Computed values

1. amorphous Si3N4 film surface with NH2 and NH site densities of 4.3 and 4.3 nm⁻², respectively, reaction RuCpEt(CO)2 → Ru(C5H5)Et(CO)* + CO (RuCpEt(CO)2 = dicarbonyl(cyclopentadienyl)(ethyl)ruthenium) at a full inhibitor layer of acetic acid (bound by AcOH + NH2* → C2H3O2* + NH3; 4.3 per nm²), less one molecule per cell,, cell footprint 1.16 nm², gas pressure set to 10 Pa: transition-state theory on rev-vdW-DF2//r²SCAN+rVV10 (remark: not checked against measurements; an unconfirmed saddle; its edge-sharing tetrahedra may be unusually reactive; one patch of a glass that a learned potential made; the slab has a lower form; with estimated vibrations) log10 of the first-order rate constant for reaction of the adsorbed species, in s⁻¹, at 250 °C -9.6
2. reaction Al(Me-amd)(CH3)2* → Al(CH3)2* + Me-amd* on Ni(111), Me-amd: N,N'-dimethylacetamidinate: r²SCAN+rVV10//rev-vdW-DF2 (remark: this method puts whole depositions too far uphill) reaction energy with each species adsorbed separately 0.16 eV
3. CCN surface species on a NiSi2(111) slab with silicon termination: optB88-vdW//rev-vdW-DF2 (remark: the same calculation in rev-vdW-DF2 missed its lab check) formation energy E_f with respect to gaseous CH4, NH3 and H2 4.47 eV
4. TiAl3 (No. 139), B trapped at a vacancy of Ti, 5 Al and 3 Ti around the B atom, Al of the host moved out of lattice position: DFT-r2SCAN Bader charge on B -1.82 e, V_Bader(B) 16.6 Å^3
5. α-quartz SiO2, Zr-vacancy pair (Zr_Si–V_O), net charge +2 e: DFT-r2SCAN (remark: such values missed their lab check; an unsure alignment) O 1s XPS binding energy shift from the pristine host (initial-state approximation, one atom 3.1 Å away from the defect center) 1.76 eV, Si 2p XPS binding energy shift from the pristine host (initial-state approximation, one atom 3.5 Å away from the defect center) 1.25 eV, Si 2p XPS binding energy shift from the pristine host (initial-state approximation, one atom 3.9 Å away from the defect center) 1.29 eV, Si 2p XPS binding energy shift from the pristine host (initial-state approximation, one atom 4.3 Å away from the defect center) 1.35 eV, O 1s XPS binding energy shift from the pristine host (initial-state approximation, one atom 4.6 Å away from the defect center) 2.22 eV, Si 2p XPS binding energy shift from the pristine host (initial-state approximation, one atom 4.6 Å away from the defect center) 1.23 eV
6. the reaction CH3C(C)CH* → CH3CC* + CH* on Ru(10-11): harmonic transition-state theory on rev-vdW-DF2 (remark: this method missed its lab check on barriers) base-10 logarithm of the forward reaction rate constant in s⁻¹ at 200 °C 7.0, base-10 logarithm of the forward reaction rate constant in s⁻¹ at 300 °C 8.0, base-10 logarithm of the forward reaction rate constant in s⁻¹ at 400 °C 8.8, log10 of the reverse reaction rate per site in s⁻¹ at unit coverages and 300 °C 1.6
7. AlH2I* on Al-terminated θ-CuAl2(001): rev-vdW-DF2 (remark: this method missed its lab check on binding energies) ΔG_ads (harmonic approximation, 200 °C, 10 Pa) -0.59 eV, ΔG_ads (harmonic approximation, 300 °C, 10 Pa) -0.32 eV, ΔG_ads (harmonic approximation, 400 °C, 10 Pa) -0.05 eV
8. P_Ti in γ-TiAl(110) (Al termination, site depth 1.3 Å), indices given with respect to the four-atom unit cell: BEEF-vdW on rescaled rev-vdW-DF2 geometries (remark: the same calculation in rev-vdW-DF2 missed its lab check on pure metals) E_subst for P replacing Ti, with μ(P) = E(PH3, gas) − (3/2)E(H2, gas) and μ(Ti) = E(solid Ti) per atom -0.50 eV, segregation energy relative to the equivalent site 4.2 Å below the surface (negative if this site is favored) -0.24 eV